{"compound": "PdNiCu₄", "system": "(110)-oriented slab, approximately 9 Å thick, with Ag on the outermost Cu sites", "method": "PBEsol", "avg. NN distance rNN [angstrom]": 2.456, "thickness t measured between outermost atomic centres [angstrom]": 8.076, "distance from a substituent to the closest unsubstituted atom of the slab [angstrom]": 2.453}